DFT results

- amorphous indium germanium tin oxide (Ge/(In+Ge+Sn) = 0.26, Sn/(In+Ge+Sn) = 0.05): r2SCAN+rVV10 (remark: a learned potential made the glass) volumetric mass density 6.163 g/cm^3, Young's modulus 98.6 GPa, average number of nearest neighbors per cation 5.34, mean bond distance 2.074 Å, formation energy relative to the pure elements -1.77 eV atom⁻¹